DFT results

## (11-22)-oriented NbMo2Tc3 surface (P-3m1, trigonal)
r2SCAN+rVV10 results
E_surf: 3.34 J m⁻²

## (10-11)-oriented Ti3Ru3As2P surface (P-62m, hexagonal)
r2SCAN+rVV10 results
E_surf: 2.00 J m⁻²

## (102)-oriented MgGeN2 surface (I-42d, tetragonal)
r2SCAN+rVV10 results
E_surf: 2.24 J m⁻²

## (10-11)-oriented ScGa3S6 surface (P31, trigonal)
DFT-r2SCAN results
E_surf: 0.52 J m⁻²

## (105)-oriented CsAu2Zn2 surface (I4/mmm, tetragonal)
DFT-r2SCAN results
remark: perhaps lowered by a distortion
E_surf: 0.30 J m⁻²

## (111)-oriented WMo2Tc3Al surface (P4/mmm, tetragonal)
DFT-r2SCAN results
E_surf: 2.95 J m⁻²

## Lu3HfPt4Sn4 (P-62m), (10-13) surface
DFT-r2SCAN results
E_surf: 1.31 J m⁻²

## (11-20)-oriented TiNb6Al surface (R-3m, rhombohedral)
DFT-PBEsol results
E_surf: 2.22 J m⁻²

## (110)-oriented marcasite-type RuTe2 surface
DFT-r2SCAN results
E_surf: 1.15 J m⁻²

## (0001)-oriented TlBi2AuTe4 surface (R-3m, rhombohedral)
r2SCAN+rVV10 results
E_surf: 0.24 J m⁻²

## (10-1)-oriented Hg3CdGa2S2Cl6 surface (P-1, triclinic)
DFT-r2SCAN results
E_surf: 0.09 J m⁻²

## Cs3AsTe4 (Pnma), (021) surface
r2SCAN+rVV10 results
E_surf: 0.27 J m⁻²